Simulation summary

When half-Heusler ZrCoBi is calculated with DFT-PBE, the lowest zone-center optical phonon frequency (negative if imaginary) is 170.2 cm^-1, the average high-frequency dielectric constant is 20.85, the isotropically averaged refractive index n(λ → ∞) is 4.566 and the optical birefringence (extraordinary minus ordinary) is 0.000.
We ran DFT-PBEsol on NiAs-type NbS [P6$_{3}$/mmc] (+2% (0001) biaxial strain) and found that its lowest zone-center optical phonon frequency (negative if imaginary) is 154.7 cm^-1.
When tetragonal TlAlH$_{4}$ [I4/mcm] is calculated with DFT-PBE (remark: doubtful), the lowest zone-center optical phonon frequency (negative if imaginary) is -815.5 cm^-1.
We ran PBE+D3(BJ) on monoclinic HfPtS$_{4}$ [P2/m] (+1.6% (100) biaxial strain) and found that its lowest zone-center optical phonon frequency (negative if imaginary) is -78.73 cm^-1.